Simulation summary

Formula	Space group	Case	Method	Remark	Result
zirconium nitride	Fm-3m	dissolved Pd, chemical potentials bounded by the elemental phases or spontaneous vacancy formation, competing compounds not considered	r²SCAN	not checked against measurements	equilibrium activation energy of diffusion as an interstitial, from its most stable site (Zr-rich) 6.27 eV; equilibrium activation energy of diffusion as an interstitial, from its most stable site (N-rich) 7.25 eV
zirconium diboride	P6/mmm	dissolved Be, chemical potentials bounded by the elemental phases or spontaneous vacancy formation, competing compounds not considered	optB86b-vdW on r2SCAN geometries	not checked against measurements; may not be converged with the cell's size; this route is in doubt	equilibrium activation energy of diffusion as an interstitial, from its most stable site (Zr-rich) 7.71 eV; equilibrium activation energy of diffusion as an interstitial, from its most stable site (B-rich) 6.13 eV
Ni3Si	Pm-3m	dissolved Re, rich limits set by the pure elements or spontaneous vacancies, ignoring other compounds	optB86b-vdW on r2SCAN geometries	not checked against measurements	equilibrium activation energy of diffusion as an interstitial, from its most stable site (Ni-rich) 5.46 eV; equilibrium activation energy of diffusion as an interstitial, from its most stable site (Si-rich) 4.83 eV
Nb2N	P-31m	dissolved V, rich limits set by the pure elements or spontaneous vacancies, ignoring other compounds	PBEsol on r2SCAN geometries	not checked against measurements	equilibrium activation energy of diffusion as an interstitial, from its most stable site (Nb-rich) 5.84 eV; equilibrium activation energy of diffusion as an interstitial, from its most stable site (N-rich) 7.45 eV
HfN	Fm-3m	dissolved Cr, rich limits set by the pure elements or spontaneous vacancies, ignoring other compounds	r²SCAN	not checked against measurements	equilibrium activation energy of diffusion as an interstitial, from its most stable site (Hf-rich) 7.13 eV; equilibrium activation energy of diffusion as an interstitial, from its most stable site (N-rich) 8.02 eV
dinickel silicide	Pnma	dissolved Ti, chemical potentials bounded by the elemental phases or spontaneous vacancy formation, competing compounds not considered	RPBE on r2SCAN geometries	not checked against measurements; this route is in doubt	equilibrium activation energy of diffusion as an interstitial, from its most stable site (Ni-rich) 4.86 eV; equilibrium activation energy of diffusion as an interstitial, from its most stable site (Si-rich) 4.42 eV
niobium nitride Nb4N3	I4/mmm	dissolved Li, chemical potentials bounded by the elemental phases or spontaneous vacancy formation, competing compounds not considered	optB86b-vdW on r2SCAN geometries	not checked against measurements	equilibrium activation energy of diffusion as an interstitial, from its most stable site (Nb-rich) 4.73 eV; equilibrium activation energy of diffusion as an interstitial, from its most stable site (N-rich) 6.74 eV
titanium carbide	Fm-3m	dissolved Cd, chemical potentials bounded by the elemental phases or spontaneous vacancy formation, competing compounds not considered	r²SCAN	not checked against measurements	equilibrium activation energy of diffusion as an interstitial, from its most stable site (Ti-rich) 7.90 eV; equilibrium activation energy of diffusion as an interstitial, from its most stable site (C-rich) 7.10 eV
zirconium carbide	Fm-3m	dissolved Mn, chemical potentials bounded by the elemental phases or spontaneous vacancy formation, competing compounds not considered	RPBE on r2SCAN geometries	not checked against measurements	equilibrium activation energy of diffusion as an interstitial, from its most stable site (Zr-rich) 3.96 eV; equilibrium activation energy of diffusion as an interstitial, from its most stable site (C-rich) 4.83 eV
CoSi2	Fm-3m	dissolved Rh, rich limits set by the pure elements or spontaneous vacancies, ignoring other compounds	optB86b-vdW on r2SCAN geometries	not checked against measurements	equilibrium activation energy of diffusion as an interstitial, from its most stable site (Co-rich) 2.47 eV; equilibrium activation energy of diffusion as an interstitial, from its most stable site (Si-rich) 3.12 eV
iridium monosilicide	Pnma	dissolved Ni, chemical potentials bounded by the elemental phases or spontaneous vacancy formation, competing compounds not considered	PBEsol on r2SCAN geometries	not checked against measurements	equilibrium activation energy of diffusion as an interstitial, from its most stable site (Ir-rich) 2.50 eV; equilibrium activation energy of diffusion as an interstitial, from its most stable site (Si-rich) 3.96 eV
trimolybdenum silicide	Pm-3n	dissolved Os, chemical potentials bounded by the elemental phases or spontaneous vacancy formation, competing compounds not considered	RPBE on r2SCAN geometries	not checked against measurements; a lower, disordered structure isn't counted; this route is in doubt	equilibrium activation energy of diffusion as an interstitial, from its most stable site (Mo-rich) 7.17 eV; equilibrium activation energy of diffusion as an interstitial, from its most stable site (Si-rich) 7.19 eV
tantalum nitride	P-62m	dissolved Ir, chemical potentials bounded by the elemental phases or spontaneous vacancy formation, competing compounds not considered	RPBE on r2SCAN geometries	not checked against measurements; may not be converged with the cell's size; this route is in doubt	equilibrium activation energy of diffusion as an interstitial, from its most stable site (Ta-rich) 6.64 eV; equilibrium activation energy of diffusion as an interstitial, from its most stable site (N-rich) 8.60 eV
molybdenum phosphide	P-6m2	dissolved Cd, chemical potentials bounded by the elemental phases or spontaneous vacancy formation, competing compounds not considered	RPBE on r2SCAN geometries	not checked against measurements	equilibrium activation energy of diffusion as an interstitial, from its most stable site (Mo-rich) 6.39 eV; equilibrium activation energy of diffusion as an interstitial, from its most stable site (P-rich) 6.58 eV
tungsten carbide	P-6m2	dissolved Cr, chemical potentials bounded by the elemental phases or spontaneous vacancy formation, competing compounds not considered	optB86b-vdW on r2SCAN geometries	not checked against measurements	equilibrium activation energy of diffusion as an interstitial, from its most stable site (W-rich) 9.45 eV; equilibrium activation energy of diffusion as an interstitial, from its most stable site (C-rich) 9.94 eV
RhSi	Pnma	dissolved Mo, rich limits set by the pure elements or spontaneous vacancies, ignoring other compounds	RPBE on r2SCAN geometries	not checked against measurements	equilibrium activation energy of diffusion as an interstitial, from its most stable site (Rh-rich) 2.99 eV; equilibrium activation energy of diffusion as an interstitial, from its most stable site (Si-rich) 4.50 eV
Ti2N	P42/mnm	dissolved Ir, rich limits set by the pure elements or spontaneous vacancies, ignoring other compounds	r²SCAN	not checked against measurements; a lower, disordered structure isn't counted; this route is in doubt	equilibrium activation energy of diffusion as an interstitial, from its most stable site (Ti-rich) 2.11 eV; equilibrium activation energy of diffusion as an interstitial, from its most stable site (N-rich) 4.31 eV
titanium monosilicide	Pnma	dissolved Pd, chemical potentials bounded by the elemental phases or spontaneous vacancy formation, competing compounds not considered	PBEsol on r2SCAN geometries	not checked against measurements	equilibrium activation energy of diffusion as an interstitial, from its most stable site (Ti-rich) 5.05 eV; equilibrium activation energy of diffusion as an interstitial, from its most stable site (Si-rich) 4.50 eV